Computed values

magnesium germanium nitride [P-6m2, hexagonal]
functional: PBEsol
cell parameter a: 3.505 angstrom
c-axis length: 4.141 angstrom
density ρ: 4.709 g/cm3
mean distance to the closest neighbouring atom: 2.024 angstrom
experiment: MgGeN2 (Pna21): density = 4.41 g/cm³ (X-ray density, X-ray powder diffraction)

InGaAlP$_{3}$ [Imm2, orthorhombic]
functional: HSE06@PBE
theoretical energy gap: 2.22 eV

hcp titanium, biaxially strained by +0.8% in the (0001) plane
functional: PET-MAD-S 1.6 (machine-learned potential)
remark: without LO-TO splitting
maximum zone-center phonon frequency (no LO-TO splitting): 193 cm^-1

chalcostibite-type copper antimony diselenide
functional: PBE
remark: doubtful
electron effective mass m*: 0.46 m0

HfSSe, free-standing 2D crystal
functional: HSE06
theoretical lowest direct bandgap: 2.471 eV

MgZnI4 [I41/amd]
functional: PET-MAD-S 1.6 (machine-learned potential)
E$_{form}$: -0.50 eV per atom

Ca$_{2}$AlNbO$_{6}$ [P4/mmm, tetragonal]
functional: PBE
E$_{form}$: -2.91 eV per atom

Ge$_{3}$Si [P3m1, trigonal], biaxially strained by -1.2% in the (0001) plane
functional: Tersoff (force field)
atomic volume: 21.5 Å3/atom

Sr2HfTiO6 [Amm2], +0.75% biaxial strain in the (001) plane
functional: r2SCAN
distance from O to its farthest first-shell neighbor: 2.083 angstrom
strain perpendicular to the (001) plane: -0.527 %

CuPt-ordered GaAlAs$_{2}$ [R3m, rhombohedral], -1.5% [0001] uniaxial strain
functional: PBEsol
remark: without LO-TO splitting
maximum zone-center phonon frequency (no LO-TO splitting): 365 cm^-1

lanthanum aluminate [Imma, orthorhombic], shear strain of +1.12% between the [100] and [010] directions
functional: PBEsol
strain energy per atom: 0.332 meV atom⁻¹
shear stress: 1.149 GPa

Sn2CGe [P3m1]
functional: MACE-MPA-0 (machine-learned potential)
remark: without LO-TO splitting
maximum zone-center phonon frequency (no LO-TO splitting): 492 cm^-1